DFT results

At the r²SCAN+U level, Na2CaVO(PO4)2 (Pnma) shows a mean Bader basin volume (Na) of 7.9 Å³, a mean Bader basin volume (Ca) of 12.0 Å³, a mean Bader basin volume (V) of 7.4 Å³, a mean Bader basin volume (P) of 2.8 Å³ and a mean Bader basin volume (O) of 14.7 Å³.

At the DFT (r2SCAN) level, Sn3Rh2La2 (C2/m) shows a mean Bader basin volume (La) of 23.0 Å³, a mean Bader basin volume (Rh) of 22.6 Å³ and a mean Bader basin volume (Sn) of 24.4 Å³.

According to r²SCAN+rVV10, Bi3Sr (Pm-3m) has a mean Bader basin volume (Sr) of 19.8 Å³ and a mean Bader basin volume (Bi) of 35.5 Å³.

At the DFT (r2SCAN) level, Pd2MgAs (Cmcm) shows a mean Bader basin volume (Mg) of 6.0 Å³, a mean Bader basin volume (Pd) of 20.8 Å³ and a mean Bader basin volume (As) of 18.0 Å³.

At the r²SCAN+rVV10 level, N2H8TiF6 (P-3m1) shows a mean Bader basin volume (N) of 13.8 Å³, a mean Bader basin volume (H) of 2.3 Å³, a mean Bader basin volume (Ti) of 6.4 Å³ and a mean Bader basin volume (F) of 14.2 Å³.

According to DFT (r2SCAN), V5Se4S4 (C2/m) has a mean Bader basin volume (V) of 9.9 Å³, a mean Bader basin volume (Se) of 25.8 Å³ and a mean Bader basin volume (S) of 22.7 Å³.

According to DFT (r2SCAN), Rh6Y2B (Fm-3m) has a mean Bader basin volume (Y) of 12.7 Å³, a mean Bader basin volume (Rh) of 17.4 Å³ and a mean Bader basin volume (B) of 6.3 Å³.

At the DFT (r2SCAN) level, IrRuFeW (Pmmm) shows a mean Bader basin volume (W) of 13.2 Å³, a mean Bader basin volume (Fe) of 10.1 Å³, a mean Bader basin volume (Ru) of 14.7 Å³ and a mean Bader basin volume (Ir) of 17.3 Å³.